formula, space group, case, functional, remark, result
rhombohedral MgScAlO4 (magnesium scandium aluminum oxide), #160, -, PBEsol, -, average volume per atom 10.8 A^3/atom
Ga3Al2NP4, R3m, "(11-20) surface, 3.7 Å film", PET-OMat-S (machine-learned potential), -, surface energy σ 0.46 J/m2
hcp Y, -, "neutral monovacancy, 36-atom cell", LDA, -, density of states N(E) averaged over approximately EF ± 0.4 eV 1.737 states/eV per atom
tetragonal As4 Ge1 Si1 Zn2, #82, "neutral vacancy on the Zn sublattice (site 1 of 2), 40-atom cell, from the pure elements", PBE, doubtful, E_form 1.98 eV
1T-SnSe2, -, "2D sheet, 5 layers", PBE+D3, -, ionization potential (IP) 5.80 eV
trigonal Mo3 S4 Se4 W1, #156, -, PBE+D3(BJ), -, length of lattice vector a 3.211 Å; cell length c 24.85 Å
trigonal MgZn2O3 (magnesium zinc oxide), #156, "La dopant on a Mg site (site 1 of 2), 1 in 6", r2SCAN, -, length of lattice vector a 3.318 Å; cell length c 15.60 Å; average of the 4 shortest interatomic distances from the doping site 2.302 Å; per-atom volume change ΔV/V0 4.603 %
trigonal AlGa2N3 (aluminum gallium nitride), #164, "(10-10) face, 7.7 Å film", PBE, -, average nearest-neighbor distance 1.951 Å; slab thickness between the outermost nuclei 6.526 Å; minimum interatomic distance 1.850 Å
hexagonal Hf1 S1 Te1, #187, -, optB88-vdW, -, density of states N(E) averaged over approximately EF ± 0.4 eV 0.509 states/eV per atom
HfSi, P63/mmc, "(10-10) surface, 6.5 Å film", PBEsol, doubtful: it includes the strain energy of another functional's geometry, surface energy σ 1.50 J/m2
orthorhombic In2 Se1 Te1, #31, -, MACE-MPA-0+D3(BJ) (machine-learned potential), without LO-TO splitting, top zone-centre optical mode 206 cm⁻¹
tetragonal Hg2In intermetallic, #139, "(100) face, 9.2 Å film", optB88-vdW, -, density of states N(E) averaged over approximately EF ± 0.2 eV 0.366 states/eV per atom
Zn3SeTe2, P3m1, -, PBE+SOC, -, hole effective mass (harmonic mean over directions) 0.142 m0
In3GaSe3S, -, sheet, PBE, -, length of lattice vector a 3.971 Å; b lattice parameter 6.888 Å; thickness between the outermost atoms 5.404 Å
NiPtO4, P2/m, -, rev-vdW-DF2, -, crystal density 8.087 g/cc; average nearest-neighbor distance 1.926 Å; average nearest-neighbor distance around Ni (CN = 6) 1.915 Å; average nearest-neighbor distance around Pt (CN = 6) 2.022 Å
monoclinic N4 Si2 Sn1, #11, "(010) face, 4.6 Å film", PBEsol, -, surface energy σ 2.27 J/m2